Calculated properties

amorphous InGaZnO4 (a-InGaZnO4), O atom (neighbours Ga at 1.97 Å (which has 4 O), Zn at 2.04 Å (4 O), Zn at 2.09 Å (4 O), In at 2.17 Å (4 O); 3.3 Å from the defect) at an O vacancy holding one H (charge 0; as H on metal; the missing O was bonded to 2 In, 1 Ga and 1 Zn; nearest metals Ga at 2.1 Å, In at 2.2 Å, Zn at 2.3 Å, In at 2.3 Å and Zn at 3.3 Å); r²SCAN (remark: a learned potential made the glass; the structure isn't a minimum in HSE06; it may ionize in a larger cell; this form is never the stable one in HSE06); Ns↑ − Ns↓ in the atom's PAW sphere 0.006 electrons; l = 1 projected spin population in the atom's PAW augmentation sphere 0.044 electrons
In-Ga-Zn oxide (amorphous, 2:1:2 metal atomic ratio), Ga atom (neighbours O at 1.83, 1.90 and 1.91 Å; nearest metal Zn at 2.86 Å; 1.88 Å from the defect) with the most spin in its sphere at an O vacancy (charge +1; the missing O was bonded to 1 In and 2 Ga; nearest metals Ga at 1.7 Å, Ga at 1.9 Å, In at 2.6 Å, Ga at 3.1 Å and Zn at 3.4 Å); LAK on r²SCAN geometries (remark: a learned potential made the glass; this form is never the stable one in HSE06); Ns↑ − Ns↓ in the atom's PAW sphere 0.058 electrons; l = 1 projected spin population in the atom's PAW augmentation sphere 0.079 electrons; atomic d spin population ρd within the PAW radius 0.012 electrons
amorphous In-Ga oxide (In:Ga = 1:5), In atom (neighbours O at 2.09, 2.12, 2.16, 2.19 and 2.29 Å; nearest metal Ga at 3.05 Å; 5.21 Å from the defect) at an O vacancy holding one H (charge 0; as H on metal; the missing O was bonded to 3 Ga; nearest metals Ga at 1.8 Å, Ga at 2.0 Å, Ga at 2.7 Å, Ga at 3.1 Å and Ga at 3.4 Å); HSE06 on r²SCAN geometries (remark: a learned potential made the glass; this form is never the stable one in HSE06); Ns↑ − Ns↓ in the atom's PAW sphere 0.002 electrons; l = 1 projected spin population in the atom's PAW augmentation sphere -0.001 electrons; atomic d spin population ρd within the PAW radius 0.000 electrons
amorphous In-Ga-Zn oxide (In:Ga:Zn = 1:3:6), Zn atom (neighbours O at 1.91, 1.92, 2.06 and 2.29 Å; nearest metal Ga at 2.95 Å; 4.7 Å from the defect) at an O vacancy (charge +1; the missing O was bonded to 1 Ga and 3 Zn; nearest metals Ga at 1.8 Å, Zn at 1.9 Å, Zn at 2.3 Å, Zn at 2.7 Å and Zn at 3.0 Å); HSE06 on r²SCAN geometries (remark: a learned potential made the glass; this form is never the stable one in HSE06); Ns↑ − Ns↓ in the atom's PAW sphere 0.003 electrons; l = 1 projected spin population in the atom's PAW augmentation sphere 0.002 electrons; atomic d spin population ρd within the PAW radius 0.000 electrons
In-Ga-Zn oxide (amorphous, 1:1:2 metal atomic ratio), O atom (neighbours Zn at 1.94 Å (which has 4 O), In at 2.16 Å (6 O), In at 2.21 Å (4 O), In at 2.22 Å (5 O); 2.89 Å from the defect) at an O vacancy holding two H (charge +1; as H2; the missing O was bonded to 2 In and 2 Zn; nearest metals In at 2.1 Å, Zn at 2.3 Å, In at 2.6 Å, Zn at 3.0 Å and Ga at 3.4 Å); HSE06 on r²SCAN geometries (remark: a learned potential made the glass; it may ionize in a larger cell; this form is never the stable one in HSE06); Ns↑ − Ns↓ in the atom's PAW sphere 0.011 electrons; l = 1 projected spin population in the atom's PAW augmentation sphere 0.044 electrons
amorphous Ga-Zn oxide (Ga:Zn = 5:1), O atom (neighbours Ga at 1.83 Å (which has 4 O), Ga at 1.88 Å (3 O), Zn at 2.09 Å (4 O); 2.89 Å from the defect) at an O vacancy (charge +1; the missing O was bonded to 3 Ga; nearest metals Ga at 1.6 Å, Ga at 2.3 Å, Ga at 2.5 Å, Ga at 2.9 Å and Ga at 3.3 Å); r²SCAN (remark: a learned potential made the glass; it may ionize in a larger cell; this form is never the stable one in HSE06); Ns↑ − Ns↓ in the atom's PAW sphere 0.007 electrons; l = 1 projected spin population in the atom's PAW augmentation sphere 0.052 electrons
amorphous Ga-Zn mixed oxide with a molar Ga-to-Zn ratio of 1:5, Ga atom (neighbours O at 1.84, 1.85 and 1.88 Å; nearest metal Zn at 2.83 Å; 1.7 Å from the defect) with the most spin in its sphere at an O vacancy holding one H (charge 0; as H on metal; the missing O was bonded to 1 Ga and 3 Zn; nearest metals Ga at 1.7 Å, Zn at 2.0 Å, Zn at 2.0 Å, Zn at 2.2 Å and Zn at 3.1 Å); HSE06 on r²SCAN geometries (remark: a learned potential made the glass; this form is never the stable one in HSE06); Ns↑ − Ns↓ in the atom's PAW sphere 0.085 electrons; l = 1 projected spin population in the atom's PAW augmentation sphere 0.102 electrons; atomic d spin population ρd within the PAW radius 0.013 electrons
In-Ga-Zn oxide (amorphous, 3:1:1 metal atomic ratio), In atom (neighbours O at 2.10, 2.11, 2.21, 2.23 and 2.36 Å; nearest metal Ga at 3.10 Å; 1.71 Å from the defect) at an O vacancy (charge +1; the missing O was bonded to 2 In and 1 Ga; nearest metals In at 1.7 Å, Ga at 2.0 Å, In at 2.3 Å, In at 3.0 Å and In at 3.4 Å); HSE06 on r²SCAN geometries (remark: a learned potential made the glass; it may ionize in a larger cell; this form is never the stable one in HSE06); Ns↑ − Ns↓ in the atom's PAW sphere 0.063 electrons; l = 1 projected spin population in the atom's PAW augmentation sphere 0.041 electrons; atomic d spin population ρd within the PAW radius 0.006 electrons
amorphous In-Zn mixed oxide with a molar In-to-Zn ratio of 1:2, In atom (neighbours O at 2.18, 2.21, 2.24 and 2.36 Å; H at 2.04 Å; nearest metal Zn at 2.98 Å; 2.04 Å from the defect) with the most spin in its sphere at an O vacancy holding one H (charge 0; as H on metal; the missing O was bonded to 1 In and 2 Zn; nearest metals Zn at 1.8 Å, Zn at 2.0 Å, In at 2.1 Å, In at 3.2 Å and Zn at 3.3 Å); HSE06 on r²SCAN geometries (remark: a learned potential made the glass; it may ionize in a larger cell; this form is never the stable one in HSE06); Ns↑ − Ns↓ in the atom's PAW sphere 0.092 electrons; l = 1 projected spin population in the atom's PAW augmentation sphere 0.040 electrons; atomic d spin population ρd within the PAW radius 0.008 electrons
In-Ga-Zn oxide (amorphous, 1:2:1 metal atomic ratio), In atom (neighbours O at 2.05, 2.13, 2.16, 2.26 and 2.37 Å; nearest metal Ga at 2.79 Å; 2.13 Å from the defect) at an O vacancy (charge +1; the missing O was bonded to 1 In, 1 Ga and 1 Zn; nearest metals Ga at 1.9 Å, In at 2.1 Å, Zn at 2.1 Å, Zn at 3.4 Å and Ga at 3.5 Å); HSE06 on r²SCAN geometries (remark: a learned potential made the glass; this form is never the stable one in HSE06); Ns↑ − Ns↓ in the atom's PAW sphere 0.047 electrons; l = 1 projected spin population in the atom's PAW augmentation sphere 0.039 electrons; atomic d spin population ρd within the PAW radius 0.008 electrons
amorphous In-Zn oxide (In:Zn = 1:3), O atom (neighbours Zn at 1.97 Å (which has 4 O), Zn at 2.07 Å (5 O), In at 2.17 Å (6 O), In at 2.24 Å (6 O); H at 2.12 Å; 2.12 Å from the defect) at interstitial H (charge 0; as H on metal; nearest metals Zn at 1.7 Å, Zn at 2.1 Å, Zn at 2.8 Å, Zn at 3.0 Å and Zn at 3.1 Å); HSE06 on r²SCAN geometries (remark: a learned potential made the glass; the structure isn't a minimum in HSE06; this form is never the stable one in HSE06); Ns↑ − Ns↓ in the atom's PAW sphere 0.007 electrons; l = 1 projected spin population in the atom's PAW augmentation sphere 0.101 electrons
In-Ga-Zn oxide (amorphous, 3:1:2 metal atomic ratio), In atom (neighbours O at 2.08, 2.12, 2.15, 2.16 and 2.24 Å; nearest metal Zn at 3.17 Å; 2.75 Å from the defect) at interstitial H (charge 0; as H on metal; nearest metals Zn at 1.8 Å, In at 2.3 Å, In at 2.8 Å, Zn at 3.0 Å and Ga at 3.1 Å); HSE06 on r²SCAN geometries (remark: a learned potential made the glass; the structure isn't a minimum in HSE06; this form is never the stable one in HSE06); Ns↑ − Ns↓ in the atom's PAW sphere -0.003 electrons; l = 1 projected spin population in the atom's PAW augmentation sphere -0.003 electrons; atomic d spin population ρd within the PAW radius -0.001 electrons